Computed values

Compound & Case & Theory & Remark & Result \\
\hline
diamond cubic Si & interstitial nitrogen atom adjacent to substitutional carbon, charge +1, Cs symmetry, local vibrational mode: the 3rd highest of 5, mainly a stretch of Si-C & RPBE at r²SCAN's lattice & - & vibrational wavenumber in the harmonic approximation using a cell with 64 sites and a single k point 698 cm⁻¹ \\
SiO2 (amorphous, surface OH: 4.1 nm⁻²) & band of the antisymmetric deformation of CH3 bonded to N (the lower in wavenumber of 2 such; 2 modes per cell) at the reacting site after the step O-H* + O-Hf(NEtMe)3* → (O)2Hf(NEtMe)2* + HNEtMe (earlier: Hf(NEtMe)4 binds at O-H and loses NEtMe as HNEtMe), supercell cross-section 1.5 nm² & rev-vdW-DF2 & such values missed their lab check in r2SCAN+rVV10; one small patch, and a learned potential made the glass; the product may have lower forms & intensity-weighted band center in the harmonic approximation 1414 cm⁻¹ \\